Crystal; Case; Method; Remark; Initial-state ΔBE(Zn 1s) vs. the Zn mean in the defect-free film [eV]; Zn 1s BE shift (initial state only, same atom, defective minus pristine) [eV]
amorphous InGaZnO4 of low density (5.53 g/cm³); "Zn atom (bonded to 4 O; 3.82 Å from the defect) at an O vacancy (charge +2; the missing O was bonded to 2 In and 1 Ga; nearest metals In at 2.2 Å, Ga at 2.3 Å, In at 2.4 Å, In at 3.3 Å and Ga at 3.6 Å)"; DFT (r2SCAN); "not checked against measurements; a learned potential made the glass; without the cell's charged background, about 0.2 eV higher per unit of positive charge; with the core hole its sign may differ"; 0.05; 0.11